Q: What does HSE06 give for NaBaSr2CuSc2O5Te2 (Cmme)?
A: The calculated band gap is 2.92 eV.

Task: estimate the HSE06 result for TmAgSe2 (P-421m, #113) (remark: 4f levels left out).
Answer: calculated band gap 1.86 eV

Task: estimate the HSE06 result for lead(II) sulfide (PbS) (C2/c, #15).
Answer: calculated band gap 1.63 eV
Measurements on PbS (Fm-3m) find a band gap of 0.42 eV (300 K).

Task: estimate the HSE06 result for TiRe5N3 (P63mc, #186).
Answer: calculated band gap 0.00 eV

Task: estimate the r²SCAN result for Pd3Al4Ge (R3m, #160).
Answer: calculated band gap 0.00 eV

Task: estimate the r2SCAN+rVV10 result for KSi2As2 (Immm).
Answer: calculated band gap 0.83 eV

Q: What does HSE06 give for Cs3Li2CuSeS2 (Pmmn, #59)?
A: The calculated band gap is 2.53 eV.

Q: What does r²SCAN give for Na2Li9CuV12O36 (C2, #5)?
A: The calculated band gap is 1.08 eV.